According to r2SCAN, ZnNi(CN)4 (P42/mcm) has a calculated density of 2.13 g cm⁻³.
At the r2SCAN level, AgInO(SO4) (C2/c) shows a calculated density of 5.22 g cm⁻³.
According to r2SCAN, intermetallic Sc2NbCo9 (R-3m) has a calculated density of 7.63 g cm⁻³.
At the r²SCAN+rVV10 level, intermetallic Sr2RhPdBi4 (Amm2) shows a calculated density of 8.79 g cm⁻³.